When MnNi₅ (space group P2/m, monoclinic) is calculated with WC, the density of states N(E) averaged over approximately EF ± 0.4 eV is 1.322 states/eV per atom, the spin polarisation in the vicinity of the Fermi level is -16.61 % and the largest single-site spin moment (m_max) is 3.117 Bohr magnetons.

We ran GGA-PBEsol on CaCrOSe (space group Pmn2₁, orthorhombic) (fixed CaCrOS cell) and found that its density of states N(E) averaged over approximately EF ± 0.4 eV is 0.549 states/eV per atom, its highest Gamma-point phonon wavenumber of the calculated cell is 611.3 cm⁻¹ and its largest single-site spin moment (m_max) is 2.373 Bohr magnetons.

When Nb₃V₂Cr (space group Cmmm, orthorhombic) is calculated with HSE06 hybrid DFT, the density of states N(E) averaged over approximately EF ± 0.4 eV is 0.872 states/eV per atom and the highest Gamma-point phonon wavenumber of the calculated cell is 280.2 cm⁻¹.

We ran rev-vdW-DF2 on Mn₃FeAu₂C₂ (space group Pm, monoclinic) and found that its density of states N(E) averaged over approximately EF ± 0.4 eV is 0.632 states/eV per atom, its spin polarisation in the vicinity of the Fermi level is -35.07 % and its largest single-site spin moment (m_max) is 2.606 Bohr magnetons.

Measurements on MnS2 (pyrite, Pa-3) find an ordered moment of 5 μB (for Mn). We ran DFT-LDA on MnS₂ (space group Pa-3, cubic) and found that its density of states N(E) averaged over approximately EF ± 0.4 eV is 0.795 states/eV per atom, its spin polarisation in the vicinity of the Fermi level is -95.57 % and its largest single-site spin moment (m_max) is 1.031 Bohr magnetons.

When Nb₄CuAg (space group P4mm, tetragonal) is calculated with GGA-PBEsol, the density of states N(E) averaged over approximately EF ± 0.4 eV is 0.809 states/eV per atom, the highest Gamma-point phonon wavenumber of the calculated cell is 245.9 cm⁻¹ and the mixing enthalpy with respect to P4/nmm Nb₂Cu and P4/nmm Nb₂Ag is 6.886 meV/atom.

When Sc₂Ag₂AlGa (space group Amm2, orthorhombic) is calculated with DFT-LDA, the density of states N(E) averaged over approximately EF ± 0.4 eV is 0.676 states/eV per atom.

We ran HSE06 hybrid DFT on Sc₃HfZr₂P₆ (space group C2/m, monoclinic) and found that its density of states N(E) averaged over approximately EF ± 0.4 eV is 0.302 states/eV per atom and its mixing enthalpy with respect to R-3m ScHfP₂ and R-3m ScZrP₂ is -0.482 meV/atom.

We ran optB88-vdW on In₄B₂As₃Sb₃ (space group P3m1, trigonal) (fixed Ga₄B₂As₃Sb₃ cell) and found that its density of states N(E) averaged over approximately EF ± 0.4 eV is 0.223 states/eV per atom.

When LaHgHfP₃ (space group P2₁/m, monoclinic) is calculated with r2SCAN-L, the density of states N(E) averaged over approximately EF ± 0.4 eV is 0.192 states/eV per atom.

When CSn3 (space group P3m1) is calculated with GAM, the density of states N(E) averaged over approximately EF ± 0.4 eV is 0.352 states/eV per atom.

When Pd₈TeS (space group P-4, tetragonal) is calculated with r2SCAN+SOC, the density of states N(E) averaged over approximately EF ± 0.4 eV is 0.512 states/eV per atom and the mixing enthalpy with respect to P-421c Pd₄S and P-421c Pd₄Te is 2.675 meV/atom.

We ran HSE06 hybrid DFT on FeNiSb (space group P-62m) (remark: not the ground state) and found that its density of states N(E) averaged over approximately EF ± 0.4 eV is 0.248 states/eV per atom, its spin polarisation in the vicinity of the Fermi level is 5.47 % and its largest single-site spin moment (m_max) is 3.400 Bohr magnetons.

We ran HISS on Ti₃CuN₂ (space group P6₃/mmc, hexagonal) and found that its density of states N(E) averaged over approximately EF ± 0.4 eV is 0.411 states/eV per atom.

When WAl5 (space group P6322) is calculated with DFT-LDA, the density of states N(E) averaged over approximately EF ± 0.4 eV is 0.185 states/eV per atom.

When Ga5AlN4Sb2 (space group P3m1) is calculated with DFT-LDA (remark: doubtful), the density of states N(E) averaged over approximately EF ± 0.4 eV is 0.226 states/eV per atom.